Computed values

HSE run on trigonal SrBeSbH in P3m1 finished: calculated minimum vertical gap between the valence and conduction bands = 2.76 eV
r²SCAN run on trigonal La₂H₂Se in P-3m1 finished: net magnetic moment μ = 0.00 μB/atom
r²SCAN run on monoclinic WMn₂FeP₄ in Cc finished: mass density = 7.33 g/cc, E_hull (compound itself excluded from the hull) = 79 meV atom⁻¹, cohesive energy (E_coh) = 4.51 eV per atom, total density of states (TDOS) at E_F = 0.31 per eV per atom
r²SCAN run on monoclinic Tl₂TeI₆ in P2₁/c finished: mass density = 5.64 g/cc, E_hull (compound itself excluded from the hull) = -32 meV atom⁻¹, cohesive energy (E_coh) = 2.00 eV per atom
r2SCAN+U run on monoclinic Fe₈Si₃O₁₆ in Cm finished: largest local moment = 3.85 μB, spontaneous magnetization = 0.33 T, energetic preference for ferromagnetism over the lowest-lying alternative ordering = -84 meV per magnetic atom
r2SCAN+rVV10 run on tetragonal KCoAs in P4/nmm finished: cell volume per atom = 25.2 A^3/atom
r²SCAN run on hexagonal TmScF₆ in P-6 finished: formation energy per atom = -4.35 eV per atom
r2SCAN+rVV10 run on monoclinic Ca₄PbO₅ in P2₁/m, no spin finished: mass density = 5.15 g/cc, cohesive energy (E_coh) = 5.44 eV per atom